DFT results

Q: What does optB88-vdW//rev-vdW-DF2 give for *MoOCl$_4$ + *Al → *MoOCl$_3$ + *AlCl on Mo(321) (remark: this method puts whole depositions too far uphill)?
A: The reaction energy relative to isolated adsorbed species, without coadsorbate interactions is -1.15 eV.